DFT results

compound; symmetry; functional; mean interband ε2 from 800 to 2500 nm
monoclinic intermetallic LaNiGa; P2₁/c; r²SCAN; 34
orthorhombic intermetallic BaAgIn₂; Cmcm; r²SCAN; 25
orthorhombic barium zinc silicide (Ba₂ZnSi₃); Fmmm; r²SCAN; 13
monoclinic Y₆Rh₂Te₃S; C2/m; r2SCAN+rVV10; 16